Computed values

TM predicts that Hf3SSe5 in No. 156 has a harmonic mean of the directional hole effective masses of 0.277 mₑ.